Simulation summary

Formula  Case  Theory  Bader charge on Bi for defect charge state q = +4 [e]  Bader charge on Bi for defect charge state q = 0 [e]  Bader charge on Bi for defect charge state q = -2 [e]
anosovite-type Ta₃N₅  bismuth dopant on a tantalum site, at the 4c position, 6 × N at ⟨d⟩ = 2.08 Å  r2SCAN meta-GGA  1.69  2.29  1.86